| Crystal | Space group | Theory | G [GPa] | E-modulus [GPa] |
|---|---|---|---|---|
| TaMo₄ | I4/m | r2SCAN | 118 | 308 |